Computed values

With DFT (PBE), we obtain for trigonal Mg₂CdZnO₄ (P3m1, no. 156) (P3m1 configuration, 20% heteroatomic pairs) an energy relative to the P3m1 ordering with 40% unlike pairs of 3.697 meV atom⁻¹.